Computed values

According to r2SCAN+rVV10, NO adsorption on AlN(0001) covered by NH2 on 0.75 and NH3 on 0.25 of the top Al atoms (not dissociated, surface concentration 1.00E14 cm-2) (remark: the slab has an unscreened polarization field) has an energy cost of deforming the surface to its adsorbed geometry of 0.02 eV, a molecular deformation energy on adsorption of 0.00 eV, an interaction energy of the strained adsorbate and surface in the distortion/interaction analysis of -0.26 eV, a dispersion component of the adsorption energy from the nonlocal correlation functional of -0.09 eV, a ΔZPE of adsorption of 0.02 eV and a highest-frequency harmonic mode of the adsorbate of 1857 cm^-1.

At the HSE06 on r2SCAN geometries level, an O atom (bonded to 1 In and 2 Ga; 3.14 Å from the defect) at an O vacancy (charge 0; the missing O was bonded to 4 Ga; nearest metals Ga at 1.8 Å, Ga at 2.1 Å, Ga at 2.3 Å, Ga at 2.3 Å and Ga at 3.2 Å) in indium gallium oxide (amorphous, 1 In per 2 Ga) (remark: such values missed their lab check; a learned potential made the glass) shows an electric quadrupole coupling constant C_Q of the O-17 nucleus of 4.41 MHz.

At the RPBE//rev-vdW-DF2 level, the reaction Nb(CH3)3Cl2(g) + 3/2 Si2H6(g) → NbSi2(s) + SiCl2(g) + 3 H2(g) + 3 CH4(g) (remark: this method missed its lab check, putting depositions too far uphill) shows a reaction energy (electronic) of -3.31 eV, a ΔrG at 200 °C, pi = 1 bar for every gas of -5.44 eV, a ΔrG at 300 °C, pi = 1 bar for every gas of -5.89 eV and a ΔrG at 400 °C, pi = 1 bar for every gas of -6.33 eV.

At the DD-PBE0 on r2SCAN geometries level, interstitial Al in a-SiN:H with 20 at.% H (q = 0, average of the lowest-energy sites of the cells) (remark: not checked against measurements; the glass is a bond-switching model; an electronic state is unsure; charge or spin leaves the guest in some cells; the guest binds to a flaw of the glass in some cells) shows a formation energy with μ_Al set to the energy of an isolated Al atom of -3.10 eV.

According to PBE0-D3(BJ)/SMD//B3LYP-D4, the aqueous cleavage of the Si-H bond of SiH(SiH3)2-H (a cluster model of silicon) by F⁻ (2 further explicit waters, etchant at 1 mol/L, associative path) (remark: this method missed its lab check) has a Gibbs free energy of activation ΔG‡ at 25 °C for the greatest climb from the reactants or any previously reached minimum of 108.2 kJ/mol and a log10 of the per-bond transition state theory rate in s⁻¹ at 25 °C in 1 M etchant of -6.2.

At the r2SCAN molecular dynamics level, the recoil ejection of SiF3 from the surface of slab of Si(100)-(2×1) with each dimer atom capped by one H and HF subsequently added at an areal density of 3.4 nm⁻² (SiF3 recoiling as a unit along the outward normal, bound to the surface by 1 Si–Si bond, its Si initially 1.08 Å below the uppermost atom, 1.18 nm² supercell at 0 K) (remark: not checked against measurements) shows an estimated outward kinetic energy of the ejected SiF3 after a recoil of 4.776 eV of 0.02 eV.

According to r2SCAN+rVV10, the band of the antisymmetric Si-F stretch of F bonded to Si (one mode per cell) on amorphous SiO2 with 4.1 F per nm² (1.5 nm² cell) (remark: one small patch, and a learned potential made the glass) has an avg. bond length (stretching bonds) of 1.565 angstrom, an interatomic force constant along the bond axis, from the Cartesian Hessian of 34.5 eV/Å² and a contrib. of named motion to band of 76 %.

According to r2SCAN-D4//ωB97X-D3(BJ), the gas-phase dissociative ionization e⁻ + nPr → C2H5⁺ + CH2 + 2 e⁻ (parent molecule: propyl radical) (remark: not checked against measurements) has a thermochemical threshold at 0 K of 12.22 eV.